DFT results

Calculations on ordered In$_{0.5}$Ga$_{0.5}$As [C2] (P$\bar{4}$m2-type ordering) with PET-OMAD-S (machine-learned potential) yield a total energy with respect to the C2-ordered phase of 7.032 meV atom⁻¹.

Calculations on Hf$_2$ZrCN$_2$ [C2/m] (Immm-type ordering) with r2SCAN meta-GGA (remark: doubtful: it includes the strain energy of another functional's geometry) yield a total energy with respect to the C2-ordered phase of 1.719 meV atom⁻¹.

With RPBE, we obtain for Li$_2$TaNbO$_6$ [C2/m] (remark: doubtful: it includes the strain energy of another functional's geometry) a total energy with respect to the C2-ordered phase of -0.977 meV atom⁻¹.

With DFT (PBEsol), we obtain for In2Ga2AlSb5 [F222] (remark: doubtful: it relaxed to a cell whose proportions differ from the given one's by over 8%) a total energy with respect to the C2-ordered phase of -1.542 meV atom⁻¹.

Calculations on ordered Hf$_{0.5}$Zr$_{0.5}$N [C2/m] (C2/m-type ordering) with DFT (PBE) (remark: doubtful: it includes the strain energy of another functional's geometry) yield a total energy with respect to the C2-ordered phase of -0.013 meV atom⁻¹.

Calculations on Ag$_2$Ga$_2$SeS$_3$ [P1] (P1 ordering, 58% unlike pairs) with MACE-MPA-0 (machine-learned potential) yield a total energy with respect to the C2-ordered phase of 68.89 meV atom⁻¹.

Calculations on ScInSi$_2$O$_7$ [C2/c] with revPBE (remark: doubtful: it includes the strain energy of another functional's geometry) yield a total energy with respect to the C2-ordered phase of 2.273 meV atom⁻¹.

With PBEsol+D3, we obtain for Ga$_2$Al$_2$NP$_3$ [Cm] (remark: doubtful: it includes the strain energy of another functional's geometry) a total energy with respect to the C2-ordered phase of 0.595 meV atom⁻¹.

Calculations on ordered Mg$_{0.375}$Zn$_{0.625}$O [Amm2] with DFT (PBE) yield a total energy with respect to the C2-ordered phase of 2.494 meV atom⁻¹.

With DFT (PBEsol), we obtain for Cd$_2$Sn$_2$AsP$_3$ [Fmm2] (remark: doubtful: it includes the strain energy of another functional's geometry) a total energy with respect to the C2-ordered phase of 21.59 meV atom⁻¹.

With r2SCAN meta-GGA, we obtain for ordered Ta$_{0.25}$Nb$_{0.75}$P [P1] (Cm-type ordering) a total energy with respect to the C2-ordered phase of -0.058 meV atom⁻¹.

Calculations on ordered Ta$_{0.5}$Nb$_{0.5}$P [Imm2] with PET-OMAD-S (machine-learned potential) yield a total energy with respect to the C2-ordered phase of -0.714 meV atom⁻¹.

With r2SCAN meta-GGA, we obtain for ordered NbAs$_{0.25}$P$_{0.75}$ [Cc] (Cc ordering, 50% unlike pairs) (remark: doubtful: it includes the strain energy of another functional's geometry) a total energy with respect to the C2-ordered phase of -1.113 meV atom⁻¹.

With DFT (PBEsol), we obtain for Nb$_3$AsP$_2$ [Cc] a total energy with respect to the C2-ordered phase of 1.741 meV atom⁻¹.